Calculated properties

Q: What does r2SCAN shifted to the HSE06 gap give for anosovite-type Ta$_{3}$N$_{5}$?
A: The calculated blueshift of the absorption onset from the bandgap is 0.22 eV, the direct absorption edge (α = 10 μm⁻¹) is 3.08 eV, the direct absorption coefficient at 589 nm is 0.00 per μm and the ideal solar conversion efficiency of a 0.5 micron thick PV cell without phonon-assisted absorption is 11.5 %.

Q: What does r2SCAN+rVV10 give for K$_{2}$Cd(SeCN)$_{4}$·2H$_{2}$O (C2/c)?
A: The 2p-projected electron count per O site in the occupied bands is 5.0, the barycentre of the filled part of the O 2p band referenced to the valence band edge E$_{v}$ is -4.53 eV, the 2p-projected electron count per N site in the occupied bands is 3.6, the barycentre of the filled part of the N 2p band referenced to the valence band edge E$_{v}$ is -3.38 eV, the 1s-projected electron count per H site in the occupied bands is 0.4 and the barycentre of the filled part of the H 1s band referenced to the valence band edge E$_{v}$ is -7.60 eV.

Q: What does r²SCAN give for LaRuPd2Al4 (R-3m)?
A: The electric field gradient (EFG) V$_{zz}$ at lanthanum nuclei is 4.81 ×10²¹ V/m², the asymmetry parameter of the electric field gradient at La is 0.00, the abs(C$_{Q}$) for La is 23.9 MHz, the highest ν$_{NQR}$(La) is 5.13 MHz, the electric field gradient (EFG) V$_{zz}$ at ruthenium nuclei is 0.44 ×10²¹ V/m² and the asymmetry parameter of the electric field gradient at Ru is 0.00.

Q: What does r2SCAN+rVV10 give for K4Tl2S5 (P-1)?
A: The barycentre of the filled part of the S 3p band referenced to the valence band edge E$_{v}$ is -1.25 eV.

Q: What does r²SCAN give for MnFeAl2 (I4/mmm)?
A: The ε$_{2}$ at 0.5 eV excluding the intraband (Drude) term is 58, the ε$_{2}$ at 0.75 eV excluding the intraband (Drude) term is 37, the ε$_{2}$ at 1 eV excluding the intraband (Drude) term is 35, the ε$_{2}$ at 1.25 eV excluding the intraband (Drude) term is 33, the ε$_{2}$ at 1.5 eV excluding the intraband (Drude) term is 31 and the ε$_{2}$ at 2 eV excluding the intraband (Drude) term is 22.

Task: estimate the r2SCAN+U result for MnAlF5 (Cmcm).
Answer: m*$_{h}$,b 12 m0

Q: What does r2SCAN+rVV10 give for C$_{19}$H$_{13}$IN$_{2}$O$_{2}$ (P2$_{1}$)?
A: The V/N is 10.4 Å³/atom.

Task: estimate the r²SCAN result for MnCo2PtN (P4/mmm).
Answer: Re ε$_{r}$ at 633 nm wavelength 5.7 and imaginary part of the dielectric constant at a wavelength of 633 nm 20

Q: What does r²SCAN give for Y$_{2}$Pt$_{3}$CuGa$_{4}$ (P-4m2)?
A: The Fermi-level DOS projected onto Y 4d orbitals (per eV per Y atom) is 0.82, the Fermi-level DOS projected onto Pt 5d orbitals (per eV per Pt atom) is 0.30, the Fermi-level DOS projected onto Cu 3d orbitals (per eV per Cu atom) is 0.15, the Fermi-level DOS projected onto Ga 4s orbitals (per eV per Ga atom) is 0.037 and the Fermi-level DOS projected onto Ga 4p orbitals (per eV per Ga atom) is 0.50.

Task: estimate the r²SCAN result for PdPt$_{2}$Ag (P4/mmm).
Answer: Bader volume averaged over Pd sites 14.5 Å3, Bader volume averaged over Pt sites 16.9 Å3 and Bader volume averaged over Ag sites 13.8 Å3

Task: estimate the r2SCAN+rVV10 result for TeSeF (P-1).
Answer: B$_{0}$ 26 GPa

Q: What does r2SCAN+rVV10 give for GaBi (Fmmm)?
A: The elastic modulus c$_{44}$ is 2.7 GPa, the elastic modulus c$_{55}$ is 2.9 GPa and the elastic modulus c$_{66}$ is 25.7 GPa.

Q: What does r2SCAN+rVV10 give for C2H2O4Pb (P212121)?
A: The first-neighbor distance r(H–C) is 1.10 Å, the first-neighbor distance r(C–O) is 1.25 Å and the first-neighbor distance r(Pb–O) is 2.51 Å.

Task: estimate the r2SCAN+rVV10 shifted to the HSE06 gap result for BiS2 (C2/m).
Answer: calculated blueshift of the absorption onset from the bandgap 0.23 eV, direct absorption edge (α = 10 μm⁻¹) 2.18 eV, direct absorption coefficient at 589 nm 7.1 per μm and ideal solar conversion efficiency of a 0.5 micron thick PV cell without phonon-assisted absorption 20.8 %

Task: estimate the r2SCAN+rVV10 result for La$_{4}$GeBiS$_{2}$ (P2/m).
Answer: 5d-projected electron count per La site in the occupied bands 2.0, 4f-projected electron count per La site in the occupied bands 0.2, lanthanum 4f band centre (filled states only, Fermi level at zero) -1.92 eV, 4s-projected electron count per Ge site in the occupied bands 1.4, germanium 4s band centre (filled states only, Fermi level at zero) -7.51 eV and 4p-projected electron count per Ge site in the occupied bands 3.0

Q: What does r2SCAN+rVV10 give for C$_{17}$H$_{16}$O$_{3}$S (P-1)?
A: The electric field gradient (EFG) V$_{zz}$ at sulfur nuclei is 1.23 ×10²¹ V/m², the asymmetry parameter of the electric field gradient at S is 0.71, the abs(C$_{Q}$) for S is 2.06 MHz and the highest ν$_{NQR}$(S) is 1.11 MHz.

Task: estimate the r2SCAN+rVV10 result for ZrCl3 (C2/m).
Answer: elastic modulus c$_{11}$ 53.9 GPa, elastic modulus c$_{12}$ 26.2 GPa, elastic modulus c$_{13}$ 2.0 GPa, elastic modulus c$_{22}$ 66.9 GPa, elastic modulus c$_{23}$ 6.5 GPa and elastic modulus c$_{33}$ 25.2 GPa

Q: What does r²SCAN give for Y$_{2}$AuZn$_{2}$ (C2/m)?
A: The hyperbolic bandwidth is 0.00 eV and the interband ε$_{2}$ averaged over 800–2500 nm is 45.

Task: estimate the r²SCAN result for Fe$_{5}$Ni$_{2}$ (I4/mmm).
Answer: Fermi-level DOS projected onto Fe 3d orbitals (per eV per Fe atom) 0.53 and Fermi-level DOS projected onto Ni 3d orbitals (per eV per Ni atom) 1.23

Task: estimate the r²SCAN result for Mg$_{3}$ZrCo$_{8}$ (P3m1).
Answer: electric field gradient (EFG) V$_{zz}$ at zirconium nuclei -1.80 ×10²¹ V/m², asymmetry parameter of the electric field gradient at Zr 0.00, abs(C$_{Q}$) for Zr 7.68 MHz and highest ν$_{NQR}$(Zr) 2.30 MHz

Q: What does r²SCAN give for RuZn$_{2}$Si (P6$_{3}$/mmc)?
A: The interband ε$_{2}$ averaged over 800–2500 nm is 12.

Q: What does r²SCAN give for Y$_{2}$NiAl$_{4}$Ge$_{2}$ (I4/mmm)?
A: The electric field gradient (EFG) V$_{zz}$ at aluminum nuclei is 3.36 ×10²¹ V/m², the asymmetry parameter of the electric field gradient at Al is 0.64, the abs(C$_{Q}$) for Al is 11.9 MHz, the highest ν$_{NQR}$(Al) is 3.35 MHz, the electric field gradient (EFG) V$_{zz}$ at germanium nuclei is 2.40 ×10²¹ V/m² and the asymmetry parameter of the electric field gradient at Ge is 0.00.

Task: estimate the r²SCAN result for Sc(TeO$_{3}$)F (Pnna).
Answer: 2p-projected electron count per O site in the occupied bands 5.0, barycentre of the filled part of the O 2p band referenced to the valence band edge E$_{v}$ -2.61 eV, 2p-projected electron count per F site in the occupied bands 5.6 and barycentre of the filled part of the F 2p band referenced to the valence band edge E$_{v}$ -4.22 eV

Q: What does r²SCAN give for La$_{14}$YMg (Amm2)?
A: The J$_{s}$ is 0.009 T and the P(E$_{F}$) is 2 %.

Q: What does r²SCAN give for Ba$_{2}$SbO$_{2}$Se$_{2}$ (I4/mmm)?
A: The Fermi-level density of states is 0.16 per eV per atom.

Q: What does r2SCAN+rVV10 shifted to the HSE06 gap give for RbSb3Se5 (Pnma)?
A: The static refractive index n(0) is 3.61, the ε$_{inf}$ is 13.0, the refractive index at 589 nm is 4.71, the Δn (long-wavelength limit) is 0.272, the 589 nm birefringence is 1.042 and the direct absorption edge (α = 1 μm⁻¹) is 1.22 eV.

Q: What does r²SCAN give for YTa2Fe9 (R-3m)?
A: The B$_{0}$ is 165 GPa.

Q: What does r2SCAN+U give for MnNbO4 (Pm)?
A: The electron effective mass is 2.50 m0.

Task: estimate the r2SCAN+rVV10 result for NaNdSeS (R3m).
Answer: V/N 25.4 Å³/atom

Q: What does r2SCAN+rVV10 give for Sr2Bi (I4/mmm)?
A: The avg. Bader charge (Sr) is 1.21 e and the avg. Bader charge (Bi) is -2.09 e.

Q: What does r²SCAN give for Ca$_{6}$Pd$_{2}$In (Immm)?
A: The Fermi-level density of states is 0.59 per eV per atom.

Task: estimate the r2SCAN+rVV10 shifted to the HSE06 gap result for CeGdO$_{2}$Br$_{2}$ (P4mm).
Answer: static refractive index n(0) 1.94, ε$_{inf}$ 3.76, refractive index at 589 nm 1.97, Δn (long-wavelength limit) 0.059, 589 nm birefringence 0.062 and Abbe number 50